| Formula | Case | Functional | Remark | Result |
|---|---|---|---|---|
| rock-salt TiC Σ3 (11-1)/(-1-15)[1-10] asymmetric tilt grain boundary | - | RPBE | not checked against measurements | interfacial work of separation 3.52 J m⁻² |
| the reaction Ru(acac)2(CO)2(g) + 6 Al(C2H5)3(g) → RuAl6(s) + 2 CH3CCC(CH3)O(g) + 11 C2H4(g) + 7 C2H6(g) + 2 CO(g) + H2(g) + 2 H2O(g) | acac: acetylacetonate | CCSD(T) with measured sublimation enthalpies and rev-vdW-DF2's formation energy of the solid | - | enthalpy change of the reaction at 298 K 6.05 eV |
| hydrogenated amorphous silicon, with 10% H (modelled as H12Si108) | reaction Si-Si + NH3 → Si-NH2 + H-Si of one molecule with one Si-Si bond, at one 2.33 Å bond picked as typical, with the attacked Si bonded to 4 Si, and the leaving Si to 4 Si at angles of 98°, 99° and 102° to the bond, at the transition state | r2SCAN+rVV10 | a learned potential made the glass; other bonds change too | wavenumber of the imaginary mode with the remaining glass immobilised 1057 1/cm; internuclear distance r(Si–Si), attacked atom to leaving atom 2.70 Å; d(Si–N) between the attacked atom and the N from the molecule 2.66 Å; interatomic distance between the reacting molecule's N and the migrating H 1.55 Å; d(Si_leaving–H_transferred) 1.71 Å |
| an O vacancy in amorphous InGaZnO4 (cooled at 3 K/ps) | mean over sites | HSE06 (relaxed in HSE06) + transition-state theory with r2SCAN prefactors | a learned potential made the glass; not checked against measurements | log10 rate constant (s⁻¹) at 100 °C for the lowest-barrier vacancy migration step, q = +2 3.7; log10 rate constant (s⁻¹) at 250 °C for the lowest-barrier vacancy migration step, q = +2 6.4; log10 rate constant (s⁻¹) at 400 °C for the lowest-barrier vacancy migration step, q = +2 7.8 |